An O atom (of a hydroxyl; neighbours In at 2.12 Å (which has 6 O), In at 2.20 Å (6 O), In at 2.38 Å (6 O); H at 0.984 Å; 0.98 Å from the defect) at interstitial H (charge +1; as a hydroxyl; nearest metals In at 2.7 Å, In at 2.7 Å, In at 2.8 Å, In at 3.0 Å and In at 3.1 Å) in amorphous In-Ga-Zn-O (In:Ga:Zn = 4:1:1) was studied in LAK ΔSCF on r2SCAN geometries (remark: a learned potential made the glass; the structure isn't a minimum in HSE06; includes a lasting rearrangement of the glass; without the cell's charged background, about 0.2 eV higher per unit of positive charge), where its core-level O 1s binding-energy shift (relative to its element's mean in the defect-free film) equals 1.58 eV. Within r2SCAN, an O atom (bonded to 2 In and 1 Zn; 3.70 Å from the defect) at interstitial H (charge -1; as H on metal; nearest metals In at 1.9 Å, In at 2.0 Å, In at 2.7 Å, Zn at 2.9 Å and In at 3.2 Å) in amorphous In-Ga-Zn oxide (In:Ga:Zn = 3:1:1) (remark: such values missed their lab check; a learned potential made the glass; usually not the lowest form at this charge; includes a lasting rearrangement of the glass) is found to have a quadrupole coupling C_Q of ¹⁷O of 5.33 MHz and a field-gradient asymmetry η of 0.18.